Calculated properties

Calculations on an O atom (neighbours Ga at 1.86 Å (which has 5 O), Ga at 1.87 Å (4 O), Ga at 1.94 Å (4 O)) in a-GaZnO (Ga:Zn = 2:1) (defect-free, quenched sample 3) with r²SCAN (remark: not checked against measurements; a learned potential made the glass) yield an initial-state O 1s binding-energy shift (relative to its element's mean in the defect-free film) of 0.41 eV. Calculations on an In atom (bonded to 5 O; 3.43 Å from the defect) at an O vacancy holding one H (charge -1; as H on metal; the missing O was bonded to 2 In and 1 Ga; nearest metals In at 1.9 Å, In at 2.0 Å, Ga at 2.8 Å, In at 3.4 Å and In at 3.4 Å) in a-InGaO (In:Ga = 2:1) with r²SCAN (remark: not checked against measurements; a learned potential made the glass; it may ionize in a larger cell; metals trap two of the electrons, and in HSE06 such forms are almost never as stable as charge +1; includes a lasting rearrangement of the glass; without the cell's charged background, about 0.2 eV higher per unit of positive charge; with the core hole its sign may differ) yield an initial-state In 1s binding-energy shift (relative to its element's mean in the defect-free film) of -0.02 eV and an initial-state In 1s binding-energy shift (relative to the same atom without the defect) of -0.58 eV. Calculations on CH3N(CH)CH2* → CH3NCH2* + CH* on Pt(111) with harmonic transition-state theory on r2SCAN+rVV10//rev-vdW-DF2 (remark: the same calculation in rev-vdW-DF2 missed its lab check on barriers) yield a log10 of the forward rate constant in s⁻¹ (200 °C) of 0.4, a log10 of the forward rate constant in s⁻¹ (300 °C) of 2.6, a log10 of the forward rate constant in s⁻¹ (400 °C) of 4.1 and a log10 of the backward rate constant in s⁻¹ (300 °C, per site at unit coverages) of -0.4. Calculations on a defect pair of a vacant gallium site and a hafnium substitutional on gallium in β-Ga2O3 [C2/m] (on the Ga site with 4 O neighbours at a mean 1.84 Å and the Ga site with 4 O neighbours at a mean 1.84 Å, net spin 1 μB at charge -1 and 0 μB at charge -2, in a metastable form at charge -1) with HISS (remark: it has rearranged away from the named sites; one charge is never the lowest (negative U); such values missed their lab check) yield a vertical emission energy if radiative (electron capture at charge -1) of 1.74 eV and a vertical photoionization energy (electron release from charge -2) of 4.69 eV. Calculations on Cl on C's site next to Mg on Si's site in 4H-SiC [P63mc] (4H polytype, charge 0, spin 1/2, on the hexagonal site of C and the quasi-cubic site of Si, about C1 symmetry, nucleus: Si with 3 C at 1.83 Å, 1 Cl at 2.47 Å and 3 Si at 2.61 to 2.64 Å, with the most spin) with HSE06 yield a net spin on the atom (in its Voronoi cell) of 0.326 electrons, a net s spin on the atom (in its PAW sphere) of 0.015 electrons, a net p spin on the atom (in its PAW sphere) of 0.139 electrons and a net d spin on the atom (in its PAW sphere) of 0.014 electrons. With HSE06, we obtain for La on Al's site next to Zr on Al's site in α-Al2O3 [R-3c] (charge -1, spin 1, about C1 symmetry, nucleus: O with 2 Al at 1.73 to 1.82 Å, 1 Zr at 2.09 Å and 1 La at 2.40 Å, 2.09 Å from the atom with the most spin) an isotropic ¹⁷O hyperfine coupling a of 3.37 MHz, an axial ¹⁷O hyperfine coupling b (A∥ = a + 2b) of 1.45 MHz, a quadrupole coupling eQVzz/h of ¹⁷O of -2.03 MHz, a field-gradient asymmetry η of 0.71, a net spin on the atom (in its Voronoi cell) of 0.095 electrons and a net s spin on the atom (in its PAW sphere) of -0.001 electrons. With optB88-vdW//rev-vdW-DF2, we obtain for the reaction TaH2Cp2* → TaH2(Cp)* + (Cp)* on N-terminated ε-TaN(10-11) (remark: the same calculation in rev-vdW-DF2 missed its lab check; an adsorbate's ring lies on the surface, and has nearly left its metal) an activation barrier from the adsorbed reactant of 0.33 eV. With PBEsol on HSE06 geometries, we obtain for a defect pair of a niobium substitutional on tin and an aluminum substitutional on tin in rutile SnO2 [P42/mnm] (charge +1, spin 1/2, about Cs symmetry, nucleus: O with 1 Al at 1.93 Å and 2 Sn at 2.10 Å, 2.69 Å from the atom with the most spin, mean of 2 alike) an isotropic ¹⁷O hyperfine coupling a of -3.80 MHz, an axial ¹⁷O hyperfine coupling b (A∥ = a + 2b) of -11.7 MHz, a quadrupole coupling eQVzz/h of ¹⁷O of 4.96 MHz and a net spin on the atom (in its Voronoi cell) of 0.077 electrons.